InGa3P4 (space group Pm, monoclinic), P = 3 GPa by DFT-PBEsol => theoretical band gap 1.08 eV
Cs2K2Mg4SbAs3 (space group I4mm, tetragonal) by r2SCAN+SOC => hole mass (harmonic mean over directions) 0.595 m_e, energy of mixing from CsKMg2Sb2 and CsKMg2As2 in the P4mm structure 13.06 meV/atom
calcium cyanamide (CaCN2) (space group R-3m, rhombohedral) by DFT-PBEsol => theoretical band gap 3.51 eV
Ca2LaNbO6 (space group C2/m, monoclinic) by DFT (r2SCAN) => mean electronic relative permittivity 4.324, long-wavelength refractive index (mean over directions) 2.079
InB2P2Sb (space group P3m1) by BEEF-vdW => formation energy 0.26 eV per atom
TiTa2SiC4 (space group P3m1, trigonal) by SevenNet-0 (machine-learned potential) => formation energy -0.19 eV per atom
Pt5SnSi (space group P4/mmm, tetragonal) by vdW-DF => density of states within about 0.2 eV of the Fermi level 0.166 states/eV per atom
Co2NiIn2 (space group R3m, rhombohedral) by DFT-PBEsol => formation energy 0.18 eV per atom
IrSn2 (space group Fm-3m, cubic) by DFT (LDA) => density of states within about 0.4 eV of the Fermi level 0.432 states/eV per atom
IrPt (space group R-3m, rhombohedral) by DFT (r2SCAN) => density of states within about 0.2 eV of the Fermi level 1.279 states/eV per atom, mean Fermi velocity 5.013 10⁵ m/s, shear modulus (Hill average) 136.1 GPa, Young's modulus (Hill average) 358.4 GPa, elastic constant C11 493.4 GPa, elastic constant C12 262.6 GPa
half-Heusler TiPdGe by DFT (LDA) => elastic constant C44 81.58 GPa, Poisson's ratio (Hill average) 0.339, longitudinal speed of sound in a polycrystal 5.621 km/s, transverse speed of sound in a polycrystal 2.772 km/s, elastic Debye temperature 363.7 K
CaAg2Te2 (space group P-3m1) by DFT-PBEsol (remark: without LO-TO splitting) => highest zone-center phonon 175 cm⁻¹